crystal, space group, functional, result
PrCuO₂, P6₃/mmc, DFT (r2SCAN), Wulff-averaged surface energy 0.86 J m⁻²; relative area of the most exposed facet family in the Wulff construction 53 %; Wulff shape flatness 1; elongation of the equilibrium crystal habit 1.69; sphericity (Wulff construction) 0.90; energy of formation of a 5 nm nanocrystal -2.269 eV atom⁻¹
tristrontium tungstate, P2₁/c, DFT (r2SCAN), ρ_calc 6.11 g cm⁻³; E_hull (compound itself excluded from the hull) 6 meV/atom; cohesive energy 6.02 eV atom⁻¹